At the r2SCAN with spin–orbit coupling level, Ni3Pd4Cu [C2/m] shows a magnetocrystalline anisotropy field μ₀H_A of 1.6 T. According to r2SCAN with spin–orbit coupling, MgZr3Co4 [R-3m] has a magnetocrystalline anisotropy field μ₀H_A of 1.0 T. According to r2SCAN with spin–orbit coupling, NiRh3Pt4 [C2/m] has a magnetocrystalline anisotropy field μ₀H_A of 17 T. At the r2SCAN with spin–orbit coupling level, Ti2Se3 [R-3c] shows a magnetocrystalline anisotropy field μ₀H_A of 1.6 T. At the r2SCAN with spin–orbit coupling level, Ni4Rh3Ir2 [C2/m] shows a magnetocrystalline anisotropy field μ₀H_A of 17 T.